{"compound": "orthorhombic Pb3SSe2", "space_group": "Immm, no. 71", "system": "(001) slab, 6.4 Å thick", "method": "LDA", "work function [eV]": 4.7}
{"compound": "orthorhombic ordered W0.25Mo0.75", "space_group": "Cmmm, no. 65", "system": "(010) slab, 4.4 Å thick", "method": "SevenNet-0 (machine-learned potential)", "surface energy [J/m2]": 2.5}
{"compound": "Mg2SnSiN4", "space_group": "Pc", "method": "PBEsol", "volume [Å³/atom]": 12}
{"compound": "orthorhombic ordered Sn0.5Si0.5", "space_group": "Pmma, no. 51", "system": "(100) slab, 4.2 Å layer with hydrogen surface passivation", "method": "PBE+D3(BJ)", "electron affinity [eV]": 3.2}
{"compound": "2H delafossite AlCuO2", "system": "neutral antisite Cu on the Al sublattice, 32-atom supercell, referenced to the pure elements", "method": "PBEsol", "defect formation energy [eV]": 6.5}
{"compound": "L10 GaMn", "system": "(110) slab, 3.8 Å thick", "method": "r2SCAN", "remark": "doubtful: it includes the strain energy of another functional's geometry", "surface energy [J/m2]": 1.2}
{"compound": "cubic ZnMn", "space_group": "Pm-3m, no. 221", "method": "PBEsol", "energy of formation [eV/atom]": 0.1}
{"compound": "MnP-type NiGe", "system": "(010) slab, 5.2 Å thick", "method": "PBEsol", "mean distance to the nearest neighbour [Å]": 2.310, "distance between the film's outermost nuclei [Å]": 3.367, "shortest distance between two atoms [Å]": 2.306}